Q: What does MS1 give for orthorhombic ordered K0.5Rb1.5CdCl2Br2 (Amm2, #38)?
A: The alloy formation enthalpy from the I4/mmm parent compounds Rb2CdCl2Br2 and K2CdCl2Br2 is 0.785 meV atom⁻¹.

Q: What does vdW-DF-cx give for orthorhombic Br2CdCl2KRb (Cmcm, #63) (remark: doubtful: it includes the strain energy of another functional's geometry)?
A: The alloy formation enthalpy from the I4/mmm parent compounds Rb2CdCl2Br2 and K2CdCl2Br2 is 1.100 meV atom⁻¹.